GGA-PBE gives YTi$_4$Cu$_3$O$_{12}$ [Im$\bar{3}$] (+1.6% strain applied along the [111] axis) (remark: doubtful: the average over energy may be far from the value at the Fermi level itself, and can even change the other way) a DOS spin polarization near E$_F$ of -73.99 %.
GGA-PBEsol predicts that Cs$_2$ClBr [P4/mmm] ((001)-plane biaxial strain: -1.5%) has a hole effective mass (harmonic mean over directions) of 1.026 m_0, an elastic strain energy of 1.988 meV per atom and a mean biaxial stress (tension positive) of -0.593 GPa.
rVV10 gives a sheet of In3AlGa2Se6 (+4.8% biaxial strain in its plane) a hole effective mass (harmonic mean over directions) of 1.483 m_0, an elastic strain energy of 31.55 meV per atom and a mean normal membrane stress (tension positive) of 2.775 N/m.
As measured, Mn0.5Cd0.5S (alloy) has an optical gap of 2.24 eV (powder, direct-gap plot, (αhν)^2, diffuse reflectance Tauc plot). GGA-PBEsol gives CdMnS2 [P3m1] (remark: not the ground state) a calculated bandgap energy of 0.39 eV.
GGA-PBEsol gives In$_2$AlAs$_3$ [Imm2] (constrained to the In$_2$GaAs$_3$ lattice) an avg. NN distance r$_{NN}$ of 2.517 Å and a mean distance d$_{avg}$ of the 4 nearest atoms from the Al site of 2.473 Å.
LDA gives Fe$_4$Co$_3$Pd [Im$\bar{3}$m] a volume per atom of 11.3 Å^3/atom.
LDA gives InGa$_3$Al$_2$N$_6$ [R3] a calculated minimum direct energy gap of 2.031 eV.
PET-OMat-S (machine-learned potential) predicts that Co$_2$Ni$_2$Mn [R$\bar{3}$m] has a K$_0$ of 132 GPa.